Calculated properties

cubic Cd₄B₆O₁₃ (I-43m, no. 217) (element: Cd) was studied in r2SCAN, harmonic, where its RMS displacement of Cd along one axis at 298 K (r2SCAN) equals 0.079 Å.